crystal	space group	system	theory	remark	result
bare Ge(100), with buckled dimers (p(2×2))	-	Pt atom (bonded to 4 C, and to 2 Ge of the surface) of intact adsorbed Pt(MeCp)Me3, coverage 0.78 per nm²	r2SCAN on r2SCAN+rVV10 geometries	partly dissociated, with a bond stretched by over 18%; at best metastable, as a reacted form is lower	ground-state QTAIM charge of Pt 0.23 e; Bader charge on Pt in the core-hole state, including the charge of the hole 0.18 e; core-hole-induced increase in the adsorbate's Bader electron count (overestimates CT) 0.52
Nb4N3	No. 139	Pt_i migration	r2SCAN	-	Bader atomic charge of platinum in the transition-state configuration -1.22 e; Pt magnetic moment at the saddle point 0 Bohr magnetons; saddle-point relaxation volume 20.3 Å³; nearest platinum-nitrogen distance at the transition state 2.23 Å; nearest platinum-niobium distance at the transition state 2.36 Å